We ran r2SCAN+rVV10 on ordered In₀.₇₅Ga₀.₂₅Te (P6₃/mmc, hexagonal) and found that its formation enthalpy is -0.42 eV atom⁻¹.

We ran r2SCAN on Ba₃Ge₂S₂ (P2/c, monoclinic) and found that its crystal density is 4.30 g/cm^3, its E_hull (compound itself excluded from the hull) is 122 meV atom⁻¹ and its atomization energy per atom is 4.36 eV atom⁻¹.